DFT results

crystal	method	remark	result
a-Al0.45B0.27Si0.23Ba0.05O1.59	r2SCAN+rVV10	a learned potential made the glass; the cells have voids	harmonic heat capacity (100 K) 0.260 J/(g K); harmonic heat capacity (150 K) 0.404 J/(g K); harmonic heat capacity (200 K) 0.528 J/(g K); harmonic heat capacity (250 K) 0.633 J/(g K); harmonic heat capacity (300 K) 0.721 J/(g K); harmonic heat capacity (400 K) 0.852 J/(g K)
a-Te0.77Se0.13Ge0.1	r2SCAN+rVV10	a learned potential made the glass	harmonic heat capacity (100 K) 0.176 J/(g K); harmonic heat capacity (150 K) 0.195 J/(g K); harmonic heat capacity (200 K) 0.203 J/(g K); harmonic heat capacity (250 K) 0.207 J/(g K); harmonic heat capacity (300 K) 0.209 J/(g K); harmonic heat capacity (400 K) 0.212 J/(g K)
a-Hf0.4Ba0.34La0.26O1.53	r2SCAN+rVV10	a learned potential made the glass	harmonic heat capacity (100 K) 0.152 J/(g K); harmonic heat capacity (150 K) 0.207 J/(g K); harmonic heat capacity (200 K) 0.246 J/(g K); harmonic heat capacity (250 K) 0.273 J/(g K); harmonic heat capacity (300 K) 0.292 J/(g K); harmonic heat capacity (400 K) 0.315 J/(g K)
a-Zr0.54Hf0.27Al0.19O1.91	r2SCAN+rVV10	a learned potential made the glass	harmonic heat capacity (500 K) 0.480 J/(g K); harmonic heat capacity (600 K) 0.498 J/(g K)
a-BYOx (B:Y = 68:32)	r2SCAN+rVV10	a learned potential made the glass	harmonic heat capacity (100 K) 0.246 J/(g K); harmonic heat capacity (150 K) 0.367 J/(g K); harmonic heat capacity (200 K) 0.466 J/(g K); harmonic heat capacity (250 K) 0.548 J/(g K); harmonic heat capacity (300 K) 0.617 J/(g K); harmonic heat capacity (400 K) 0.725 J/(g K)
Co0.55B0.3P0.09Sc0.06 metallic glass	r²SCAN	a learned potential made the glass	harmonic heat capacity (500 K) 0.556 J/(g K); harmonic heat capacity (600 K) 0.570 J/(g K)
a-Si0.89Mg0.11Ox	r2SCAN+rVV10	a learned potential made the glass	harmonic heat capacity (100 K) 0.267 J/(g K); harmonic heat capacity (150 K) 0.421 J/(g K); harmonic heat capacity (200 K) 0.550 J/(g K); harmonic heat capacity (250 K) 0.658 J/(g K); harmonic heat capacity (300 K) 0.748 J/(g K); harmonic heat capacity (400 K) 0.886 J/(g K)
a-SiNH (atomic ratio Si:N:H = 59:36:5, 2.569 g/cm3)	r2SCAN+rVV10	a learned potential made the glass	harmonic heat capacity (100 K) 0.222 J/(g K); harmonic heat capacity (150 K) 0.387 J/(g K); harmonic heat capacity (200 K) 0.527 J/(g K); harmonic heat capacity (250 K) 0.641 J/(g K); harmonic heat capacity (300 K) 0.731 J/(g K); harmonic heat capacity (400 K) 0.858 J/(g K)
amorphous As40Te50Se10	r2SCAN+rVV10	a learned potential made the glass	harmonic heat capacity (500 K) 0.242 J/(g K); harmonic heat capacity (600 K) 0.243 J/(g K)
W0.6Zr0.24B0.16 metallic glass	r²SCAN	a learned potential made the glass	harmonic heat capacity (100 K) 0.113 J/(g K); harmonic heat capacity (150 K) 0.139 J/(g K); harmonic heat capacity (200 K) 0.153 J/(g K); harmonic heat capacity (250 K) 0.162 J/(g K); harmonic heat capacity (300 K) 0.168 J/(g K); harmonic heat capacity (400 K) 0.175 J/(g K)
Fe0.57B0.2Hf0.13Co0.1 metallic glass	r²SCAN	a learned potential made the glass	harmonic heat capacity (100 K) 0.186 J/(g K); harmonic heat capacity (150 K) 0.256 J/(g K); harmonic heat capacity (200 K) 0.299 J/(g K); harmonic heat capacity (250 K) 0.325 J/(g K); harmonic heat capacity (300 K) 0.343 J/(g K); harmonic heat capacity (400 K) 0.363 J/(g K)
a-SiO2-PbO (molar ratio 43.1:56.9)	r2SCAN+rVV10	a learned potential made the glass	harmonic heat capacity (500 K) 0.343 J/(g K); harmonic heat capacity (600 K) 0.357 J/(g K)